{"formula": "hydroxyl-terminated bixbyite In₂O₃(111) with 3.4 bridging OH groups per square nanometer", "case": "Ga atom (in C2H6GaO; bonded to O and C, and to 2 O of the surface) of the adsorbed product of the step O-GaEt2* + H2O → O-GaEt(OH)* + C2H6 (earlier: GaEt3 binds at O-H and loses Et as C2H6), coverage 0.56 per nm²", "xc": "r2SCAN+rVV10", "remark": "the product may have lower forms", "bond length d(Ga-O) [Å]": 1.86, "bond length d(Ga-C) [Å]": 1.95, "distance from Ga to the nearest surface O atom [Å]": 1.87, "maximum Ga–O bond distance to the substrate [Å]": 1.93, "height above the topmost non-hydrogen atom of the adsorbate-free surface [Å]": 1.4}